an isolated neutral Cr–Sr atom pair (lowest of the calculated electronic states) was studied in scalar-relativistic r2SCAN, where its E_HOMO at R = 0.25 Å equals -4.63 eV, its E_HOMO at R = 0.3 Å equals -5.37 eV, its E_HOMO at R = 0.35 Å equals -3.99 eV, its E_HOMO at R = 0.4 Å equals -4.72 eV, its E_HOMO at R = 0.45 Å equals -4.46 eV and its E_HOMO at R = 0.5 Å equals -4.42 eV.
Within scalar-relativistic r2SCAN, an isolated neutral Li–Mn atom pair (lowest of the calculated electronic states) is found to have an E_HOMO at R = 0.7 Å of -4.60 eV, an E_HOMO at R = 0.8 Å of -4.70 eV, an E_HOMO at R = 0.9 Å of -4.82 eV, an E_HOMO at R = 1 Å of -4.37 eV, an E_HOMO at R = 1.1 Å of -4.26 eV and an E_HOMO at R = 1.2 Å of -4.21 eV.
Within scalar-relativistic r2SCAN, an isolated pair of neutral Lu and Ir atoms (lowest electronic state found) is found to have an E_HOMO at R = 0.45 Å of -3.27 eV, an E_HOMO at R = 0.5 Å of -2.99 eV, an E_HOMO at R = 0.6 Å of -2.45 eV, an E_HOMO at R = 0.7 Å of -2.47 eV, an E_HOMO at R = 0.8 Å of -2.53 eV and an E_HOMO at R = 0.9 Å of -2.98 eV.
Within scalar-relativistic r2SCAN, an isolated neutral Cd–Tl atom pair (lowest of the calculated electronic states) is found to have an E_HOMO at R = 0.4 Å of -3.17 eV, an E_HOMO at R = 0.45 Å of -5.80 eV, an E_HOMO at R = 0.5 Å of -5.12 eV, an E_HOMO at R = 0.6 Å of -2.56 eV, an E_HOMO at R = 0.7 Å of -3.22 eV and an E_HOMO at R = 0.8 Å of -4.38 eV.
Within scalar-relativistic r2SCAN, an isolated pair of neutral Ne and Sn atoms (lowest electronic state found) is found to have an E_HOMO at R = 0.2 Å of -7.76 eV, an E_HOMO at R = 0.25 Å of -7.65 eV, an E_HOMO at R = 0.3 Å of -7.38 eV, an E_HOMO at R = 0.35 Å of -6.59 eV, an E_HOMO at R = 0.4 Å of -5.45 eV and an E_HOMO at R = 0.45 Å of -4.89 eV.
Within scalar-relativistic r2SCAN, an isolated neutral He–Zn atom pair (lowest of the calculated electronic states) is found to have an E_HOMO at R = 0.6 Å of -3.86 eV, an E_HOMO at R = 0.7 Å of -3.88 eV, an E_HOMO at R = 0.8 Å of -3.96 eV, an E_HOMO at R = 0.9 Å of -4.09 eV, an E_HOMO at R = 1 Å of -4.24 eV and an E_HOMO at R = 1.1 Å of -4.39 eV.
Within scalar-relativistic r2SCAN, an isolated neutral Cr–Ni atom pair (lowest of the calculated electronic states) is found to have an E_HOMO at R = 2 Å of -3.55 eV.
an isolated neutral Si–La atom pair (lowest of the calculated electronic states) was studied in scalar-relativistic r2SCAN, where its E_HOMO at R = 1.2 Å equals -2.77 eV, its E_HOMO at R = 1.3 Å equals -2.35 eV, its E_HOMO at R = 1.4 Å equals -2.51 eV, its E_HOMO at R = 1.5 Å equals -2.74 eV, its E_HOMO at R = 1.6 Å equals -2.90 eV and its E_HOMO at R = 1.8 Å equals -2.76 eV.
Within scalar-relativistic r2SCAN, an isolated neutral Ni–Hg atom pair (lowest of the calculated electronic states) is found to have an E_HOMO at R = 1.4 Å of -4.20 eV, an E_HOMO at R = 1.5 Å of -4.14 eV, an E_HOMO at R = 1.6 Å of -4.01 eV, an E_HOMO at R = 1.8 Å of -3.77 eV, an E_HOMO at R = 2 Å of -4.41 eV and an E_HOMO at R = 2.2 Å of -4.31 eV.
an isolated Nb⁰–Nb⁰ atom pair (lowest of the calculated electronic states) was studied in scalar-relativistic r2SCAN, where its E_HOMO at R = 0.3 Å equals -1.29 eV, its E_HOMO at R = 0.35 Å equals -2.98 eV, its E_HOMO at R = 0.4 Å equals -1.51 eV, its E_HOMO at R = 0.45 Å equals -3.12 eV, its E_HOMO at R = 0.5 Å equals -3.26 eV and its E_HOMO at R = 0.6 Å equals -3.35 eV.
an isolated neutral Sc–La atom pair (lowest of the calculated electronic states) was studied in scalar-relativistic r2SCAN, where its E_HOMO at R = 2.2 Å equals -2.95 eV and its E_HOMO at R = 2.4 Å equals -3.02 eV.
Within scalar-relativistic r2SCAN, an isolated pair of neutral Ti and Mn atoms (lowest electronic state found) is found to have an E_HOMO at R = 1.1 Å of -3.09 eV, an E_HOMO at R = 1.2 Å of -3.15 eV, an E_HOMO at R = 1.3 Å of -3.29 eV, an E_HOMO at R = 1.4 Å of -3.47 eV, an E_HOMO at R = 1.5 Å of -3.10 eV and an E_HOMO at R = 1.6 Å of -4.00 eV.
an isolated neutral Pd–Lu atom pair (lowest of the calculated electronic states) was studied in scalar-relativistic r2SCAN, where its E_HOMO at R = 0.35 Å equals -4.01 eV, its E_HOMO at R = 0.4 Å equals -2.61 eV, its E_HOMO at R = 0.45 Å equals -3.43 eV, its E_HOMO at R = 0.5 Å equals -3.37 eV, its E_HOMO at R = 0.6 Å equals -3.10 eV and its E_HOMO at R = 0.7 Å equals -3.63 eV.
an isolated neutral Ar–Hg atom pair (lowest of the calculated electronic states) was studied in scalar-relativistic r2SCAN, where its E_HOMO at R = 1.3 Å equals -3.76 eV, its E_HOMO at R = 1.4 Å equals -3.78 eV, its E_HOMO at R = 1.5 Å equals -3.87 eV, its E_HOMO at R = 1.6 Å equals -4.02 eV, its E_HOMO at R = 1.8 Å equals -4.47 eV and its E_HOMO at R = 2 Å equals -5.02 eV.
an isolated neutral Ag–Hg atom pair (lowest of the calculated electronic states) was studied in scalar-relativistic r2SCAN, where its E_HOMO at R = 2.6 Å equals -4.44 eV.
Within scalar-relativistic r2SCAN, an isolated neutral Be–Sr atom pair (lowest of the calculated electronic states) is found to have an E_HOMO at R = 0.35 Å of -3.04 eV, an E_HOMO at R = 0.4 Å of -2.90 eV, an E_HOMO at R = 0.45 Å of -2.88 eV, an E_HOMO at R = 0.5 Å of -2.86 eV, an E_HOMO at R = 0.6 Å of -2.68 eV and an E_HOMO at R = 0.7 Å of -3.84 eV.
an isolated pair of neutral Mn and I atoms (lowest electronic state found) was studied in scalar-relativistic r2SCAN, where its E_HOMO at R = 0.3 Å equals -5.20 eV, its E_HOMO at R = 0.35 Å equals -4.67 eV, its E_HOMO at R = 0.4 Å equals -5.74 eV, its E_HOMO at R = 0.45 Å equals -5.95 eV, its E_HOMO at R = 0.5 Å equals -5.13 eV and its E_HOMO at R = 0.6 Å equals -4.83 eV.
an isolated neutral Te–Cs atom pair (lowest of the calculated electronic states) was studied in scalar-relativistic r2SCAN, where its E_HOMO at R = 2.4 Å equals -3.93 eV, its E_HOMO at R = 2.6 Å equals -4.36 eV and its E_HOMO at R = 2.8 Å equals -4.12 eV.
Within scalar-relativistic r2SCAN, an isolated neutral Ne–Ni atom pair (lowest of the calculated electronic states) is found to have an E_HOMO at R = 0.15 Å of -7.42 eV, an E_HOMO at R = 0.2 Å of -6.59 eV, an E_HOMO at R = 0.25 Å of -5.92 eV, an E_HOMO at R = 0.3 Å of -4.42 eV, an E_HOMO at R = 0.35 Å of -7.26 eV and an E_HOMO at R = 0.4 Å of -7.53 eV.
Within scalar-relativistic r2SCAN, an isolated neutral Ge–Mo atom pair (lowest of the calculated electronic states) is found to have an E_HOMO at R = 2.2 Å of -4.72 eV.
an isolated pair of neutral S and Ag atoms (lowest electronic state found) was studied in scalar-relativistic r2SCAN, where its E_HOMO at R = 0.6 Å equals -2.68 eV, its E_HOMO at R = 0.7 Å equals -4.61 eV, its E_HOMO at R = 0.8 Å equals -6.49 eV, its E_HOMO at R = 0.9 Å equals -6.40 eV, its E_HOMO at R = 1 Å equals -6.03 eV and its E_HOMO at R = 1.1 Å equals -5.97 eV.
an isolated pair of neutral Hf atoms (lowest electronic state found) was studied in scalar-relativistic r2SCAN, where its E_HOMO at R = 0.9 Å equals -4.98 eV, its E_HOMO at R = 1 Å equals -4.51 eV, its E_HOMO at R = 1.1 Å equals -4.35 eV, its E_HOMO at R = 1.2 Å equals -3.85 eV, its E_HOMO at R = 1.3 Å equals -3.35 eV and its E_HOMO at R = 1.4 Å equals -3.44 eV.
Within scalar-relativistic r2SCAN, an isolated neutral He–Al atom pair (lowest of the calculated electronic states) is found to have an E_HOMO at R = 0.05 Å of -6.71 eV, an E_HOMO at R = 0.07 Å of -6.61 eV, an E_HOMO at R = 0.1 Å of -6.42 eV, an E_HOMO at R = 0.125 Å of -6.27 eV, an E_HOMO at R = 0.15 Å of -6.17 eV and an E_HOMO at R = 0.2 Å of -6.07 eV.
Within scalar-relativistic r2SCAN, an isolated neutral H–Se atom pair (lowest of the calculated electronic states) is found to have an E_HOMO at R = 1.2 Å of -6.14 eV.